Simulation summary

formula; system; functional; remark; mean bond length of OH bound to 3 cations (at the surface) [Å]; mean Bader charge of OH bound to 3 cations (at the surface) [e]; mean bond length of H2O bound to 1 cation (at the surface) [Å]; mean Bader charge of H2O bound to 1 cation (at the surface) [e]
a free-standing (101) film of 8 cation layers cut from tetragonal (P42/nmc) HfO2; indexed on a 3.6 × 3.6 × 5.2 Å cell, with 4 H2O taken up on each face per 45 Å² cell; r2SCAN+rVV10; "not checked against measurements; it may have no barrier to the lower form; only metastable"; 2.34; -0.71; 2.41; -0.02